Calculated properties

Q: What does SevenNet-0+D3(BJ) (machine-learned potential) give for rhombohedral sodium tantalum sulfide NaTaS$_{3}$ [No. 161]?
A: The second-order elastic constant C$_{11}$ is 68.21 GPa, the second-order elastic constant C$_{12}$ is 50.48 GPa, the second-order elastic constant C$_{13}$ is 34.27 GPa, the second-order elastic constant C$_{33}$ is 60.66 GPa and the second-order elastic constant C$_{44}$ is -14.80 GPa.